First-principles data

At the transition-state theory on HSE06-D3(BJ)//r²SCAN+rVV10 with a ωB97M-V cluster correction level, the reaction O-AlMe(OH)* + H2O → O-Al(OH)2* + CH4 (co-reactant's ligand exchange; following O-H* + AlMe3 → O-AlMe2* + CH4 and then O-AlMe2* + H2O → O-AlMe(OH)* + CH4; the grafted Al is bonded to one O and one OH of the surface) on (101) surface of α-cristobalite SiO2 with 4.9 Q³ silanols per nm² (simulation box cross-sectional area: 1.63 nm2) (remark: r2SCAN+rVV10 missed its lab check on barriers) shows a log10 of the rate constant (s⁻¹) for reaction from the adsorbed state at 400 °C of 2.3.